Simulation summary

Mo3Co2NiSi3 (P3m1), -2% uniaxial deformation along [1-100] | DFT-HSE06 | calculated band gap: 0.00 eV
CdHg2ZnTe4 (R3m) | DFT-r2SCAN | calculated band gap: 0.24 eV
VZr5C6 (C2/m), on the lattice of HfZr5C6 | DFT-HSE06 | calculated band gap: 0.00 eV
GeSi5 (P3m1), +1.2% uniaxial strain along [11-20] | B3LYP | calculated band gap: 1.41 eV
VSnPtSe6 (Cm), (001)-layered antiferromagnetic order | HSE12 | calculated band gap: 0.00 eV
Ba3SrNb2O9 (P-3m1), +6.75% shear strain between [0001] and [11-20] | DD-r2SCANH | calculated band gap: 5.11 eV
Al2AsSb (R3m), on the lattice of Ga2AsSb | DFT-HSE06 | calculated band gap: 1.40 eV
La4Ni3PtO10 (P-1) | DFT-HSE06 | calculated band gap: 2.84 eV